Calculations on Ga2AlP3 (space group I-4m2) (at 2 GPa) with PBE0@PBE yield a calculated bandgap of 2.89 eV.